- a free-standing (001) film of 6 cation layers cut from antipolar orthorhombic (Pbca) Hf0.5Zr0.5O2, indexed on a 10.0 × 5.2 × 5.1 Å cell, Hf and Zr in alternate planes, bare, doped with 2 La for Hf and 1 O vacancy per 53 Å² cell, dopants in the outermost cation layer: r2SCAN+rVV10 (remark: not checked against measurements) mean change on doping in the bond vectors of cation layer 1 (counted from the face near the dopants) 0.78 Å, mean change on doping in the bond vectors of cation layer 2 (counted from the face near the dopants) 0.28 Å, mean change on doping in the bond vectors of cation layer 3 (counted from the face near the dopants) 0.08 Å, mean change on doping in the bond vectors of cation layer 4 (counted from the face near the dopants) 0.04 Å, mean change on doping in the bond vectors of cation layer 5 (counted from the face near the dopants) 0.02 Å, mean change on doping in the bond vectors of cation layer 6 (counted from the face near the dopants) 0.01 Å
- slab model of the monoclinic ZrO2 (-111) surface (P21/c, free-standing, 6 cation layers), with 2 H2O taken up on each face, doped with 2 N for O and 1 O vacancy per 44 Å² cell, dopants in the middle layers: r2SCAN+rVV10 (remark: not checked against measurements) mean change on doping in the bond vectors of cation layer 1 (counted from the surface, mean of both faces) 0.04 Å, mean change on doping in the bond vectors of cation layer 2 (counted from the surface, mean of both faces) 0.08 Å, mean change on doping in the bond vectors of cation layer 3 (counted from the surface, mean of both faces) 0.23 Å